Simulation summary

[r²SCAN] Sr4Zr4O11 in Pm, interstitial Cl: relaxation volume Ω_rel of an interstitial chlorine atom = 14.0 Å3, change in total magnetization of the cell upon insertion of one Cl atom = 0.00 Bohr magnetons
[r²SCAN] MnNi₅ in No. 65, Clᵢ defect: relaxation volume Ω_rel of an interstitial chlorine atom = 21.8 Å3, change in total magnetization of the cell upon insertion of one Cl atom = 0.39 Bohr magnetons
[r2SCAN+rVV10] HgSb₂ in No. 164, Clᵢ defect (remark: with one Hg atom pushed out of its site): relaxation volume Ω_rel of an interstitial chlorine atom = 71.1 Å3
[r²SCAN] NaCl-type indium monophosphide, Clᵢ defect (remark: with one P atom pushed out of its site): relaxation volume Ω_rel of an interstitial chlorine atom = 42.2 Å3
[r²SCAN] ZrNi₂Si₂ in No. 139, Clᵢ defect: relaxation volume Ω_rel of an interstitial chlorine atom = 22.5 Å3, change in total magnetization of the cell upon insertion of one Cl atom = 0.00 Bohr magnetons
[r²SCAN] Ti2GeSi3 in C2221, interstitial Cl: relaxation volume Ω_rel of an interstitial chlorine atom = 29.7 Å3, change in total magnetization of the cell upon insertion of one Cl atom = 0.00 Bohr magnetons
[r²SCAN] Ti₃ZnN in No. 63, Clᵢ defect (remark: with one N atom pushed out of its site): relaxation volume Ω_rel of an interstitial chlorine atom = 18.1 Å3
[r2SCAN+rVV10] HgBiAs in No. 156, Clᵢ defect: relaxation volume Ω_rel of an interstitial chlorine atom = 76.5 Å3, change in total magnetization of the cell upon insertion of one Cl atom = 0.00 Bohr magnetons
[r²SCAN] Nb₃AlC in No. 63, Clᵢ defect (remark: with one C atom pushed out of its site): relaxation volume Ω_rel of an interstitial chlorine atom = 16.2 Å3
[r2SCAN+rVV10] MgHg2Se3 in Imm2, interstitial Cl: relaxation volume Ω_rel of an interstitial chlorine atom = 24.5 Å3, change in total magnetization of the cell upon insertion of one Cl atom = 0.00 Bohr magnetons
[r²SCAN] NiSi₆₄ in No. 166, Clᵢ defect: relaxation volume Ω_rel of an interstitial chlorine atom = 20.4 Å3, change in total magnetization of the cell upon insertion of one Cl atom = 0.00 Bohr magnetons
[r²SCAN] Ge₃Si₁₃ in No. 1, Clᵢ defect: relaxation volume Ω_rel of an interstitial chlorine atom = 19.7 Å3, change in total magnetization of the cell upon insertion of one Cl atom = 0.00 Bohr magnetons
[r²SCAN] GaSi₃C₃N in No. 6, Clᵢ defect: relaxation volume Ω_rel of an interstitial chlorine atom = 19.9 Å3, change in total magnetization of the cell upon insertion of one Cl atom = 0.00 Bohr magnetons
[r²SCAN] CoGaSn in No. 216, Clᵢ defect: relaxation volume Ω_rel of an interstitial chlorine atom = 35.4 Å3, change in total magnetization of the cell upon insertion of one Cl atom = 0.38 Bohr magnetons
[r²SCAN] ZrTiN2 in R-3m, interstitial Cl: relaxation volume Ω_rel of an interstitial chlorine atom = 24.6 Å3, change in total magnetization of the cell upon insertion of one Cl atom = 0.00 Bohr magnetons
[r²SCAN] m-Ni₄B₃, Clᵢ defect: relaxation volume Ω_rel of an interstitial chlorine atom = 22.1 Å3, change in total magnetization of the cell upon insertion of one Cl atom = 0.00 Bohr magnetons